Calculated properties

1. layered hexagonal (held flat) AlN with La on 8.33% of the cation sites, clamped to the wurtzite phase's (0001) plane at -2% biaxial strain, one quasi-random Al44La4N48 cell: HSE06 on r²SCAN+rVV10 geometries (remark: not checked against measurements) VBM relative to the wurtzite film's VBM (anion-aligned) 0.32 eV, conduction-band edge referenced to that of the wurtzite film, with anion-site alignment -0.46 eV
2. Ir (Fm-3m, no. 225), freestanding 1.78-nm-thick (111)-oriented thin film, thickness: 8 atomic layers, adsorbate: N (ordered, top side only), coverage: 7.8 atoms/nm²: PBEsol on rescaled r²SCAN geometries (remark: this method missed its lab check on elements' work functions) WF (avg. of top and bottom faces) 5.94 eV
3. diamond cubic Si (Fd-3m), interstitial Cu, in its lowest form at each charge: DFT-r2SCAN relaxation volume for q = +1, EF at the VBM 5.5 Å³, defect relaxation volume in charge state +1 at EF = E_CBM 2.7 Å³, dE_f/dε_∥ ((001) biaxial strain, tension positive, charge state +1, EF = E_VBM) -42 meV/%, strain sensitivity of the charged-state formation energy at the VBM, q = +1, uniaxial tensile stress along [110], signed per unit tensile strain -20 meV/%
4. amorphous SiO2 with 4.1 OH/nm², reaction [C5H13O2Si]* + Ru(dmbd)(CO)3 → [C5H13O2Si]Ru(dmbd)(CO)2* + CO (Ru(dmbd)(CO)3 = tricarbonyl(2,3-dimethylbutadiene)ruthenium) at a full inhibitor layer of trimethoxy(propyl)silane (bound by Si(nPr)(OMe)3 + H* → SiC5H13O2* + CH4O; 2.8 per nm²), 1.45 nm² supercell: optB88-vdW//r²SCAN+rVV10 (remark: not checked against measurements; one patch of a glass that a learned potential made; the slab has a lower form) transition-state energy referenced to the reactants at infinite separation 1.11 eV, activation energy from the adsorbed state 1.89 eV, reaction energy from the separated reactants to the adsorbed products 1.09 eV, reaction energy from the separated reactants to the separated products 1.22 eV
5. BO adsorbate on RuAl(100), Al-terminated: r²SCAN+rVV10//rev-vdW-DF2 (remark: the same calculation in rev-vdW-DF2 missed its lab check) formation energy relative to BH3(g), H2O(g) and H2(g) -1.90 eV
6. gaseous methanesulfonic acid (MeSO3H), S atom (bonded to 3 O and C), gas phase, single molecule: r²SCAN ΔSCF on r²SCAN+rVV10 geometries binding energy Eb of the sulfur 2p3/2 level with respect to the vacuum level on a scale anchored to one measured peak 174.87 eV, ΔEB(S 2p3/2) relative to S bound to 2 H in H2S(g) 4.67 eV, S 2p3/2 initial-state shift vs. S bound to 2 H in H2S(g) 5.01 eV, screening contribution to the S 2p3/2 binding energy shift with respect to S bound to 2 H atoms in gaseous H2S -0.34 eV
7. greenockite (CdS), point defect O_S, atoms exchanged with reservoirs of the pure elements: r²SCAN+rVV10 with HSE06 band edges (remark: not checked against measurements) formation energy with the Fermi level at midgap -0.45 eV, most stable charge state with the Fermi level at midgap 0.00 e
8. zinc blende GaAs, point defect Mo_Ga, q = -1: DFT-r2SCAN isotropic on-site force constant of Mo 18.1 eV/Å²
9. Si2H6(ads) → SiH3SiH2(ads) + H(ads) on Mo(110) at a F precoverage of 7.1 nm⁻², surface cell area 1.12 nm²: harmonic transition-state theory on RPBE//rev-vdW-DF2 (remark: the layer rearranges into a higher form than its reference, and a lower one may exist; an adsorbate has partly split; an adsorbed state may be short-lived; it may split as it lands; the barrier may be far too high, as the path may not begin at the reactant's lowest pose) log10(k1/s⁻¹), forward step, T = 200 °C 8.9, log10(k1/s⁻¹), forward step, T = 300 °C 9.8, log10(k1/s⁻¹), forward step, T = 400 °C 10.4
10. GeSi3 (P-4m2, no. 115), point defect Al_Si, ordered alloy, Wyckoff position 2g with 2 Si and 2 Ge neighbors at an average distance of 2.38 Å, most favorable growth conditions for this defect, Δμ_Al = 0 eV, Δμ_Si = 0 eV: r²SCAN with HSE06 band edges (remark: not checked against measurements) formation energy in the -1 charge state with the Fermi level at the valence band maximum 1.02 eV, formation energy with the Fermi level at midgap 0.55 eV
11. reaction Ru(CH2CHCH2)2(cod)* + O* → Ru(CH2CHCH2)(CH2CHCH)(cod)* + OH* on Ru(0001), cod: 1,5-cyclooctadiene: rev-vdW-DF2 (remark: this method missed its lab check; a lower path, on which other bonds change too, may exist) reaction barrier referenced to the separately adsorbed reactants 1.24 eV
12. sublimation Zn2(C9H18NO)2(Et)2(s) → Zn2(C9H18NO)2(Et)2(g) (C9H18NO has SMILES CC1(C)CCCC(C)(C)N1[O-]), molecular solid, C2/c, 2 f.u. per primitive cell: PBE0-D4//rev-vdW-DF2 (remark: the same calculation in rev-vdW-DF2 missed its lab check on differences between like compounds) electronic sublimation energy (no vibrational corrections) 122.7 kJ mol⁻¹, heat of sublimation at 298 K (approximated as static energy − 2RT) 117.7 kJ mol⁻¹, D4 term of the sublimation energy excluding zero-point and thermal effects 144.7 kJ mol⁻¹
13. H-covered W(110) at a coverage of 1.2 H atoms/nm², starting from the clean surface, removal of one surface atom as W(g), 0.85 nm² surface cell: r²SCAN+rVV10 (remark: not checked against measurements; an upper bound) energy required for removal at the least strongly held site found, any ligands being taken from the surface 10.24 eV
14. dissociative electron capture by C2H5Br in the gas phase giving CH2Br + CH3⁻, parent molecule: bromoethane: ωB97M-V//ωB97X-D3(BJ) (remark: not checked against measurements) 0 K thermochemical limit for the reaction 3.78 eV
15. amorphous In-Ga-Zn-O (In:Ga:Zn = 3:1:2), Ga atom (bonded to 4 O at 1.82 to 1.87 Å) (the lower in coupling of 2 such), quenched, defect-free, sample ID 1: HSE06 on r²SCAN geometries (remark: such values missed their lab check; a learned potential made the glass) ⁷¹Ga C_Q 10.4 MHz
16. gas-phase dissociative ionization e⁻ + MgEt(NH2) → MgEt + NH2⁺ + 2 e⁻: PBE0-D3(BJ)//ωB97X-D3(BJ) (remark: not checked against measurements) 0 K thermochemical limit for the reaction 14.44 eV
17. TiCl4 adsorbate on a free graphene layer, adsorbed without dissociation, 0.77/nm²: rev-vdW-DF2//r²SCAN+rVV10 (remark: not checked against measurements) adsorption energy, negative when adsorption is favourable -0.39 eV
18. gaseous [TaMe5]2: PBE0-D3(BJ) permanent dipole moment 0.01 D, HOMO eigenvalue -7.05 eV, theoretical ΔE_HOMO-LUMO 5.66 eV, ZPE correction to the electronic energy 919.1 kJ mol⁻¹, standard absolute molar entropy, 298 K 758 J/(mol K), harmonic wavenumber of the strongest infrared band 3090 cm-1
19. O-for-N substitution at the (10-10) 180° domain wall of wurtzite-structure AlN, IDB* zigzag inversion boundary, net charge +1 on the defect, defect density on the wall 1 per 185 Å²: r²SCAN on r²SCAN+rVV10 geometries (remark: not checked against measurements; uncorrected for its images' field, which can attract the wall) binding energy between defect and domain wall, Eb > 0 for attraction 0.135 eV, absolute difference in defect energy between the two domains 0.000 eV
20. amorphous In-Ga-Zn oxide (In:Ga:Zn = 5:1:6), O atom (bonded to 2 In and 1 Ga; 3.94 Å from the defect) at an O vacancy holding one H (charge -1; as H on metal; the missing O was bonded to 2 In and 2 Zn; nearest metals Zn at 1.8 Å, In at 2.0 Å, Zn at 2.3 Å, In at 2.7 Å and In at 3.7 Å): DFT-r2SCAN (remark: such values missed their lab check; a learned potential made the glass; it may ionize in a larger cell; metals trap two of the electrons, and in HSE06 such forms are almost never as stable as charge +1) C_Q (e²qQ/h) of ¹⁷O 3.38 MHz, electric field gradient asymmetry parameter 0.64
21. Cu (Fm-3m, no. 225), interstitial O paired with W substituting for Cu, periodic simulation cell of 108 sites: PBEsol on rescaled r²SCAN geometries (remark: not checked against measurements; only an order of magnitude, with no vibrational entropy) log₁₀ K_pair at 100 °C (dilute-limit equilibrium ratio of pair concentration to the product of isolated-solute concentrations, all per host atom) 10.2, log₁₀ K_pair at 400 °C (dilute-limit equilibrium ratio of pair concentration to the product of isolated-solute concentrations, all per host atom) 6.0
22. surface decomposition of SiClI* to SiI* + Cl* on the Si termination of tetragonal-phase WSi2(112): rev-vdW-DF2 length of the breaking Cl-Si bond in the transition state 2.29 Å, magnitude of the imaginary frequency at the transition state in the rigid-slab approximation 71 cm-1, net Bader charge of the adsorbate at the transition state -0.35 e, zero-point energy correction to the forward activation energy -0.02 eV
23. isolated neutral O–F atom pair, b = 0 trajectory on the lowest electronic state found, as a function of relative translational energy: scalar-relativistic CCSD(T) (remark: not checked against measurements) classical turning point at 1 eV 1.063 Å, classical turning point at 3 eV 1.009 Å, classical turning point at 10 eV 0.902 Å, classical turning point at 100 eV 0.593 Å, classical turning point at 300 eV 0.4319 Å, classical turning point at 1000 eV 0.2654 Å
24. gas-phase reaction Y(MeCp)3 + NH3 → Y(MeCp)2(NH2) + MeCpH: PBE0-D3(BJ) (remark: not checked against measurements; the saddle lies below the separated products; the barrier from the reactants' complex may be much higher) ΔH‡ (298 K), one step, relative to separated reactants 48.1 kJ mol⁻¹, entropic term ΔS‡ of the one-step barrier at 298 K and 1 bar, measured from separated reactants -140 J/(mol K)
25. Cu_5 on θ-TaN(0001) terminated by 1 ML NH at the next N sites, lowest-energy isomer identified, without surface reaction: RPBE (remark: the same calculation in r2SCAN+rVV10 missed its lab check; an idealized termination) energy per atom to break the cluster up completely into isolated adatoms on the surface 0.89 eV, adatom detachment energy (one atom, final state an isolated adatom) 1.90 eV, energy per atom above the bulk-metal reference 1.32 eV, average binding energy per atom of the supported cluster, free-atom reference (positive = bound) 1.71 eV, dissociation energy into adsorbed 3-atom and 2-atom clusters 1.54 eV
26. Si2H6 on CsCl-structured RuSi(110), mixed Ru/Si termination: r²SCAN+rVV10//rev-vdW-DF2 (remark: the same calculation in rev-vdW-DF2 missed its lab check on binding energies; an adsorbate has partly split) Gibbs adsorption energy within the harmonic approximation at 200 °C and 10 Pa -1.81 eV, Gibbs adsorption energy within the harmonic approximation at 300 °C and 10 Pa -1.54 eV, Gibbs adsorption energy within the harmonic approximation at 400 °C and 10 Pa -1.27 eV
27. amorphous InGaZnO4, Ga atom (with a share of the trapped electrons; neighbours O at 1.88, 1.88, 1.90, 2.07 and 2.09 Å; nearest metal In at 2.93 Å; 2.24 Å from the defect) at an O vacancy (charge 0; the missing O was bonded to 3 In and 1 Ga; nearest metals In at 1.7 Å, In at 2.2 Å, Ga at 2.2 Å, In at 2.3 Å and Ga at 3.5 Å): HSE06 ΔSCF on r²SCAN geometries (remark: not checked against measurements; a learned potential made the glass; it may ionize in a larger cell) ΔEB(Ga 2p) with respect to the pristine-film Ga average -0.41 eV
28. ScRh3C (Pm-3m, no. 221), r²SCAN geometry: PBEsol + Boltzmann transport with a constant mean free path (remark: the same calculation in r2SCAN missed its lab check; its Fermi surface is small, so slight doping could change this greatly) 295 K ordinary Hall coeff. (low field, − for electrons, + for holes) 19.4 ×10⁻¹⁰ m³/C
29. gaseous PtBr4, name: platinum tetrabromide: ωB97M-V//ωB97X-D3(BJ) (remark: not checked against measurements) vertical detachment energy (VDE) of the anion 5.15 eV
30. RhGe4 (P3121, no. 152), r²SCAN geometry: r²SCAN + SOC + Boltzmann transport with a constant mean free path (remark: the same calculation in r2SCAN missed its lab check; so anisotropic that a polycrystal's value can lie far from the mean) effective carrier density derived from the magnitude of the averaged Hall coefficient at 295 K 0.517 ×10²² cm⁻³, μH(295 K) per nm of mean free path 3.62 cm²/Vs
31. pseudomorphic Ti on bare TiC(100): r²SCAN+rVV10 (remark: this method missed its lab check on wetting) differential formation energy per atom of monolayer 1, unstrained bulk metal reference (wetting if negative) 0.00 eV, formation energy per atom of monolayer 2 relative to the unstrained bulk metal -0.25 eV, formation energy per atom of monolayer 3 relative to the unstrained bulk metal 0.18 eV, Δγ = (EML/sub − E_sub − N E_bulk)/A 0.00 J/m^2, per-atom atomization energy of the first adsorbed monolayer, to free atoms and the bare substrate 4.87 eV
32. gaseous RhCp(CO)(NCMe), name: (acetonitrile)(carbonyl)(cyclopentadienyl)rhodium: ωB97X-D3(BJ) E_ZPE 3.828 eV